Simulation summary

Ca6ZnMnZr8O24 (R3) | r²SCAN | total magnetic moment per atom 0.00 μB/atom
KGaF4 (Pnma) | r²SCAN | total magnetic moment per atom 0.00 μB/atom